When Pca2₁ Hf$_{0.5}$Zr$_{0.5}$O$_{2}$ with 3.12% Ca on cation sites, compensated by vacancies on 1.56% of O sites ((001) film at -3% biaxial strain, one quasi-random Zr16Hf15CaO63 cell, uniform polarization reversal through the tetragonal structure) is calculated with r2SCAN+rVV10 (remark: this method missed its lab check; real films switch at far lower fields), the forward-switching intrinsic E$_{c}$, from the steepest gradient of the energy–polarization path is 10.9 MV/cm and the intrinsic coercive field from max. dE/dP along the path, backward switching is 8.5 MV/cm.

When Pca2₁ ZrO$_{2}$ with 6.25% Cr on cation sites, compensated by vacancies on 1.56% of O sites (stress-free, one quasi-random Zr30Cr2O63 cell, uniform polarization reversal with oxygen crossing the cation planes, through Pbcm) is calculated with r²SCAN (remark: the same calculation in r2SCAN+rVV10 missed its lab check; real films switch at far lower fields), the forward-switching intrinsic E$_{c}$, from the steepest gradient of the energy–polarization path is 17.6 MV/cm and the intrinsic coercive field from max. dE/dP along the path, backward switching is 17.8 MV/cm.